Computed values

We ran r2SCAN+SOC on LaRhIn2(001) in No. 63 (d_slab = 7.9 Å) and found that its computed energy band gap is 0.00 eV.

We ran DFT-r2SCAN on the (001) surface of LaNiGe2 in Cmcm (6.3 Å film) and found that its work function Φ is 3.82 eV.